Calculated properties

| crystal | symmetry | system | theory | remark | result |
|---|---|---|---|---|---|
| reaction AlCl3* → AlCl2* + Cl* on Al-terminated θ-CuAl2(001) precovered with 2.2 acac per nm² | - | 1.83 nm² cell, acac: acetylacetonate | harmonic transition-state theory on RPBE//rev-vdW-DF2 | the saddle has no imaginary mode on a rigid slab; the surface itself rearranges; counts from the reactant's rearranged layer; the top may be too high, as its layer is in a higher form than the reactant's; may be too fast, as any rise to the separated fragments isn't counted | log₁₀ of the reaction probability per gas-surface collision at 300 °C, without blocking by the layer -5.6 |
| amorphous Ga2O3 | - | H atom (neighbours Ga at 1.63 Å (which has 5 O), Ga at 1.65 Å (4 O); nearest O at 2.40 and 2.43 Å) at an O vacancy holding one H (charge 0; as H on metal; the missing O was bonded to 3 Ga; nearest metals Ga at 1.5 Å, Ga at 2.0 Å, Ga at 3.0 Å, Ga at 3.2 Å and Ga at 3.3 Å) | LAK on r²SCAN geometries | a learned potential made the glass; this form is never the stable one in HSE06 | local s spin magnetization inside the PAW sphere 0.000 electrons |
| ZnF on the (111) surface of platinum | - | - | r²SCAN+rVV10//rev-vdW-DF2 | the same calculation in rev-vdW-DF2 missed its lab check | formation energy E$_{f}$ with respect to solid zinc and gaseous HF and H$_{2}$ -1.38 eV |
| amorphous gallium zinc oxide with an atomic Ga:Zn ratio of 1:2 | - | O atom (bonded to 2 Ga and 1 Zn; 3.87 Å from the defect) at an O vacancy (charge +2; the missing O was bonded to 1 Ga and 2 Zn; nearest metals Zn at 1.8 Å, Ga at 1.9 Å, Zn at 2.2 Å, Ga at 3.1 Å and Zn at 3.4 Å) | LAK on r²SCAN geometries | such values missed their lab check; a learned potential made the glass; includes a lasting rearrangement of the glass | ¹⁷O quadrupolar coupling constant C_Q 4.02 MHz |
| the reaction BHN(C(CH3)(NCH3))(CH3)* → BN(C(CH3)(NCH3))(CH3)* + H* on Ru(10-11) | - | - | optB88-vdW//rev-vdW-DF2 | not checked against measurements | ΔE$_{r}$ (each adsorbed species calculated separately) -0.55 eV |
| α-aluminum oxide | R$\bar{3}$c, No. 167 | nearest-neighbor N$_{\mathrm{O}}$–Si$_{\mathrm{Al}}$ pair, charge -1, spin 1/2, about C1 symmetry, nucleus: N with 1 Si at 1.68 Å and 3 Al at 1.85 to 1.96 Å, part of the defect, 1.68 Å from the atom with the most spin | r²SCAN on HSE06 geometries | this charge is never the stable one; in a test radical the isotropic part was over 25% off the all-electron value | isotropic ¹⁴N hfcc 20.9 MHz; ¹⁴N anisotropic hyperfine constant b (A∥ = a + 2b) 2.38 MHz |
| CH$_{3}$O(ads) on Rh(111) with an initial acetylacetonate coverage of 1.3 per nm² | - | 1.57 nm² cell, acac: acetylacetonate | rev-vdW-DF2 | - | minimum adsorbate–surface O–Rh distance 2.12 Å; intramolecular C–H bond length of the adsorbed species 1.10 Å; intramolecular C–O bond length of the adsorbed species 1.43 Å |
| decomposition of MoO$_{2}$Br$_{2}$* to MoOBr$_{2}$* + O* over silicon-terminated Mo$_{3}$Si(110) with preadsorbed hydrogen (14.8 atoms/nm²) | - | 1.35 nm² of surface per periodic cell | harmonic transition-state theory on RPBE//rev-vdW-DF2 | the layer rearranges into a higher form than its reference, and a lower one may exist; the barrier may be too high, as the path starts above the reactants' lowest state; may be too fast, as any rise to the separated fragments isn't counted | log10 k$_{fwd}$ (s⁻¹) at 200 °C 1.9; log10 k$_{fwd}$ (s⁻¹) at 300 °C 3.9; log10 k$_{fwd}$ (s⁻¹) at 400 °C 5.3 |
| amorphous gallium zinc oxide with an atomic Ga:Zn ratio of 1:5 | - | O atom (bonded to 1 Ga and 3 Zn; 2.95 Å from the defect) at an O vacancy (charge +2; the missing O was bonded to 1 Ga and 3 Zn; nearest metals Zn at 2.3 Å, Zn at 2.4 Å, Zn at 2.5 Å, Ga at 3.1 Å and Zn at 3.4 Å) | LAK on r²SCAN geometries | such values missed their lab check; a learned potential made the glass; includes a lasting rearrangement of the glass | ¹⁷O quadrupolar coupling constant C_Q 4.17 MHz |
| SiMe3Cl adsorbed on AlN(0001), with OH on three in four of the top Al atoms and H2O on the rest | - | 1.00 intact molecules per nm² | RPBE-D3//r²SCAN+rVV10 | not checked against measurements; the slab has an unscreened polarization field; the surface is metastable, as it has a lower form | adsorption energy, negative when adsorption is favourable -0.43 eV |
| H_i near the SiO$_{2}$/4H-SiC(0001) and (000-1) interfaces (structure model 3) | - | 3.1 Å into the amorphous SiO2 from interface 1, the Si face, (0001), of 4H-SiC against SiO2, bonded to 1 O at charge +1, bonded to 1 Si at charge -1, Fermi level at the VBM of 4H-SiC, against H2 molecules | HISS | one site in one model; its rebonding leaves an atom further out short of a bond; the defect moves or rebonds away from this site; not checked against measurements | E$_{form}$(q = 0) 1.68 eV |
| HBr-adsorbed MgO(100) (surface density 11.4 HBr nm⁻², no preadsorbed species) | - | reaction HBr(g) → HBr(surface, split or whole), simulation cell with a 1.41 nm² cross-section parallel to the surface | RPBE//r²SCAN+rVV10 | not checked against measurements; a rebuilt layer, which a real surface needn't reach | mean differential reaction energy over the coverage step from 8.5 per nm² to this coverage 0.20 eV |
| clean In$_{2}$O$_{3}$(111) surface of the bixbyite phase | - | reaction InCl3(THF)2* + 3 H* (on O) → In vacancy holding 3 H + InCl3(THF)2(g) at a top In atom (originally bonded to 5 O), simulation cell with a 1.78 nm² cross-section parallel to the surface | r²SCAN+rVV10 | not checked against measurements; a state may be metastable | desorption energy of the volatile etch product 2.97 eV |
| amorphous indium gallium oxide with an atomic In:Ga ratio of 1:1 | - | O atom (neighbours Ga at 1.88 Å (which has 4 O), In at 2.08 Å (4 O), In at 2.13 Å (4 O); 2.35 Å from the defect) at an O vacancy (charge 0; the missing O was bonded to 3 In and 1 Ga; nearest metals In at 1.6 Å, In at 2.0 Å, Ga at 2.4 Å, In at 2.4 Å and In at 3.7 Å), smeared by 1 eV, energy axis anchored to the peak position measured for ZnO | LAK with a full core hole on r²SCAN geometries | such values missed their lab check; a learned potential made the glass | oxygen K-edge photoabsorption onset (defined by σ reaching 0.25 Mb) 531.20 eV; centroid energy of the O K-edge absorption spectrum between 528 and 548 eV 538.31 eV; O K-edge XAS peak position (1st of 2 peaks) 533.0 eV; O K-edge photoabsorption peak location (no. 2 of 2) 538.8 eV |
| MgSiO$_{3}$ in non-crystalline form | - | reaction Si-O + HBr → Si-Br + H-O of one molecule with one Si-O bond, in the product, for one typical 1.61 Å Si–O bond, with the attacked Si bonded to 4 O and the leaving O to 1 Si and 2 Mg at 112° and 125° to the bond | r²SCAN+rVV10 | a learned potential made the glass; other bonds change too; the molecule splits at another bond first | QTAIM charge of the attacked Si center 3.13 e; Bader charge on the leaving O atom -1.44 e; Bader charge of the bromine from the molecule -0.76 e; Bader charge of the transferred hydrogen 0.61 e |
| gaseous Zr(OtBu) | - | name: (tert-butoxo)zirconium | binary-encounter-Bethe (BEB) theory on G0W0 levels//ωB97X-D3(BJ) | not checked against measurements | total electron ionization cross section at 50 eV 19.9 Å²; total electron ionization cross section at 70 eV 20.3 Å²; total electron ionization cross section at 100 eV 19.3 Å²; total electron ionization cross section at 200 eV 15.0 Å²; total electron ionization cross section at 500 eV 8.66 Å²; total electron ionization cross section at 1000 eV 5.22 Å² |
| bare In$_{0.5}$Ga$_{0.5}$As(110) surface | - | C atom (bonded to 3 H and C; one of 2 alike) of intact adsorbed iPrOH, coverage = 0.69/nm2 | PBEsol ΔSCF on r²SCAN+rVV10 geometries | not checked against measurements; the alloy is an ordered stand-in | carbon 1s binding-energy shift relative to gas-phase (CH3)2CHOH C bonded to 3 H and C, averaged over 2 such atoms -0.56 eV |
| amorphous InGaZnO4 of low density (5.24 g/cm³) | - | Ga atom (bonded to 4 O; 3.98 Å from the defect) at an O vacancy with one H 2.5 Å away (charge -1; as H on metal; the missing O was bonded to 2 In and 2 Zn; the metals nearest to the vacant site are In at 1.7 Å, Zn at 1.8 Å, In at 2.1 Å, Zn at 2.3 Å and Ga at 3.4 Å) | LAK on r²SCAN geometries | such values missed their lab check; a learned potential made the glass; it may ionize in a larger cell; metals trap two of the electrons, and in HSE06 such forms are almost never as stable as charge +1 | NQCC C_Q for Ga-71 5.4 MHz |
| wurtzite GaN | P63mc | Ca on Ga's site next to a vacancy of N, charge +2 | r²SCAN | the vacancy's electrons may be shared out unevenly | average net Bader charge of 3 nitrogen atoms at a distance of 2.7 Å from the defect centre -1.65 e; average net Bader charge of 3 gallium atoms at a distance of 2.8 Å from the defect centre 1.45 e; Bader charge of one N atom 3.0 Å from the defect center -1.61 e; Bader charge of one Ga atom 3.1 Å from the defect center 1.61 e; average net Bader charge of 4 nitrogen atoms at a distance of 3.3 Å from the defect centre -1.59 e; average net Bader charge of 2 gallium atoms at a distance of 3.4 Å from the defect centre 1.62 e |
| ZrCl$_{3}$ adsorbed on the ZrAl$_{3}$(110) surface, D0₂₃ structure, Al-terminated | - | - | optB88-vdW//rev-vdW-DF2 | the same calculation in rev-vdW-DF2 missed its lab check | surface binding energy of the adsorbate, E$_{b}$ (negative if bound) -2.91 eV; formation energy E$_{f}$ with respect to solid zirconium and gaseous HCl and H$_{2}$ -5.85 eV |
| vapor-phase ligand metathesis of AlF$_{3}$ with BBr$_{3}$ giving AlBrF$_{2}$ and BBr$_{2}$F | - | - | r²SCAN-D4//ωB97X-D3(BJ) | not checked against measurements | reaction enthalpy ΔH$_{r}$ (298 K) -46.3 kJ/mol |
| Al(111)-supported Sb6 cluster | - | adsorbed without reacting with the surface | GGA-PBEsol | the same calculation in r2SCAN+rVV10 missed its lab check | E(heaped or upright) − E(flat-lying) 0.57 eV |
| 3C-silicon carbide | F$\bar{4}$3m, No. 216 | point defect Ni$_{\mathrm{Si}}$, 3C polytype, charge +1, spin 1/2, about C3v symmetry, nucleus: Ni with 4 C at 1.92 to 1.93 Å, part of the defect and with the most spin | PBEsol on HSE06 geometries | transition-metal guests' couplings missed their lab check; much of the isotropic part may be the PAW potential's error; the orbital term is left out, and may be large | A$_{iso}$(⁶¹Ni) 15.7 MHz |
| the aqueous cleavage of the Si-O bond of Si(OH)2F-OH by HF2⁻ with NH4⁺ | - | 3 further explicit waters, etchant at 1 mol/L, its parts already together, associative path | B3LYP-D4/C-PCM | this method missed its lab check | increase in Gibbs energy at 25 °C across the pair of points setting the barrier in ωB97M-V 32.7 kJ/mol |